Simulation summary

| formula | symmetry | system | theory | remark | result |
|---|---|---|---|---|---|
| non-crystalline In-Ga oxide of metal composition In:Ga = 3:1 | - | In atom (neighbours O at 2.09, 2.16, 2.18, 2.21 and 2.29 Å; H at 1.92 Å; nearest metal In at 3.15 Å; 1.92 Å from the defect) at an O vacancy holding two H (charge +2; as one H on metal and a hydroxyl; the missing O was bonded to 3 In and 1 Ga; nearest metals In at 2.1 Å, Ga at 2.2 Å, In at 2.2 Å, In at 2.5 Å and In at 3.4 Å) | r2SCAN | not checked against measurements; a learned potential made the glass; without the cell's charged background, about 0.2 eV higher per unit of positive charge; with the core hole its sign may differ | initial-state In 1s binding-energy shift (relative to its element's mean in the defect-free film) 0.16 eV; initial-state In 1s binding-energy shift (relative to the same atom without the defect) 0.45 eV |
| NO adsorbed on PF$_3$-precovered Ru(0001) with 2.9 PF$_3$ per nm² | - | 1.02 nm² cell | rev-vdW-DF2 | - | net Bader charge on the adsorbate -0.63 e; work function change on adsorption 0.14 eV; highest harmonic wavenumber of the adsorbate 1408 cm-1 |
| NbB$_2$ | P6/mmm | Ti$_{\mathrm{Nb}}$ defect | PBEsol on r²SCAN geometries | not checked against measurements | solution energy (against bulk Ti and bulk Nb) -1.15 eV |
| single F-for-O substitution in an amorphous oxide with cation composition In:Ga:Zn = 2:1:1 | - | mean over sites | r2SCAN | a learned potential made the glass; not checked against measurements; a lower hop is often missed; one hop doesn't show how mobile it is | lowest single-hop barrier (charge +1, F moves to another place) 1.79 eV |
| Ir(111) surface with a 1/4 ML (2×2) oxygen overlayer in fcc hollow sites | - | surface Ir atom (bonded to H and 9 Ir, and to Si of the adsorbate; 1.1 Å below the adsorbate-free surface's top heavy atom) beside reacted SiH3(NMe2) (split into C2H7NSi (on Ir and O), H (on Ir) and OH (with O from the slab, with no bond to the surface)), coverage 0.98 per nm² | r²SCAN ΔSCF on r²SCAN+rVV10 geometries | its lab check passed, but had no case like this; other products may be lower | core-level Ir 4f7/2 binding energy (from the Fermi level, calibrated to one measured line) 60.43 eV; core-level Ir 4f7/2 binding-energy shift (relative to the substrate's own line) -0.38 eV; initial-state part of the Ir 4f7/2 shift (relative to the substrate's own line) -0.63 eV; final-state (screening) part of the Ir 4f7/2 shift (relative to the substrate's own line) 0.25 eV |
| otherwise H-covered cubic SiC(001)-2×1 (3C polytype) | - | reaction NH2* → NH2(g) (desorption of a radical) at a surface Si atom, a neighbouring Si bears H, 1.52 nm² cell | r²SCAN+rVV10 | not checked against measurements | desorption energy 4.13 eV |
| substitutional Bi on the B site next to V_N in suspended monolayer h-BN | - | - | dielectric-dependent range-separated hybrid r²SCAN | - | most stable charge with Fermi level in mid gap 0.00 e; highest stable charge 1 e; lowest stable charge -1 e |
| H-covered Si(001)-2×1 | - | reaction Si(SiH3)4(g) + H* → Si(SiH3)3* + SiH4(g) (exchange with a surface group; the two bonds swap partners) at a surface Si atom, 2.36 nm² cell | r²SCAN+rVV10 | its k-points omit Γ, so the gap may be too wide | lowest unoccupied level of the slab (after the step, with any gaseous product gone, relative to vacuum) -3.41 eV |
| silicon dangling bond back-bonded to three silicon atoms near the interface of Al$_2$O$_3$ with Si(001) | - | 0.5 Å into the Si from interface 2, the lower (001) face of Si against Al2O3, total charge 0, reaction: Si-F + H2O → Si-OH + HF | HISS | one path at one site in one model; an end point may not be fully relaxed; more than one step, with one saddle converged; not checked against measurements | energy of the transition state relative to the neutral passivated site alone and H2O in the gas 1.30 eV |
| wurtzite GaN | P63mc | Li on Ga's site next to Si on Ga's site, charge 0, Cs symmetry, local vibrational mode: the 10th highest of 11, in a phonon gap | r2SCAN | its lab check passed, but had no case like this | isotope shift of the harmonic wavenumber (⁶Li in place of ⁷Li at the defect's Li) 9.1 cm-1 |
| surface obtained from clean α-Al$_2$O$_3$(1-102) by exchanging 4.1 O/nm² for 2 Br apiece | - | reaction O(surface) + 2 HBr(g) → 2 Br(surface) + H2O(g), 1.22 nm² cell | r²SCAN+rVV10 | not checked against measurements; a rebuilt layer, which a real surface needn't reach | mean reaction energy (from zero up to this coverage) -1.01 eV; mean reaction energy (from 1.6 per nm² up to this coverage) -0.82 eV |
| amorphous InGaZnO_x (In/Ga/Zn molar ratio 5/1/3) | - | O atom (bonded to 4 In; 2.88 Å from the defect) at an O vacancy holding one H (charge +1; as H on metal; the missing O was bonded to 4 In; nearest metals In at 2.0 Å, In at 2.0 Å, In at 2.3 Å, In at 3.6 Å and In at 3.6 Å) | r2SCAN | such values missed their lab check; a learned potential made the glass | quadrupole coupling C_Q of ¹⁷O 3.43 MHz; field-gradient asymmetry η 0.36 |
| defect complex of an oxygen vacancy and an added nitrogen atom near the a-SiO$_2$/a-InGaZnO$_4$ heterointerface | - | 0.3 Å into the amorphous SiO2 from interface 1 | HISS | one site in one model; shallow levels aren't counted; the passivant doesn't stay bonded at the defect; includes a wider rearrangement of the stack; a more oxidized form may be more stable; its depth differs with its charge | stable charge with the Fermi level at the VBM of amorphous InGaZnO4 5 e |
| reaction Zr(C2H5)CpCl2* → ZrCpCl2* + C2H5* on Al-terminated D023-ZrAl3(110) | - | - | r²SCAN+rVV10//rev-vdW-DF2 | this method puts whole depositions too far uphill; a bond is so stretched that an adsorbate may be little more than its pieces | reaction energy (each species adsorbed separately) -0.48 eV |
| alpha-cristobalite SiO$_2$ (101) (fluorine coverage: 4.9 atoms/nm²) | - | recoil ejection of SiF from the surface, kick 50° from the outward normal at a random open azimuth to the group SiF as a whole, which has 3 Si-O bonds to the surface and whose Si lies 1.45 Å below the highest atom, 1.63 nm² cell at 0 K | PBEsol on r²SCAN geometries | not checked against measurements | frozen-atom removal energy (to take neutral SiF far away with every atom frozen) 16.26 eV |
| gaseous AlMe3(PMe3) | - | name: trimethyl(trimethylphosphine)aluminium | binary-encounter-Bethe (BEB) theory on G0W0 levels//ωB97X-D3(BJ) | not checked against measurements | electron energy at the peak of the ionization cross section 66 eV |